Calculated properties

formula; symmetry; case; functional; CBM effective mass [m0]
ordered Ge0.25Si0.75O2; P3, trigonal; uniaxial [0001] strain of -1.6%; GGA-PBEsol; 0.63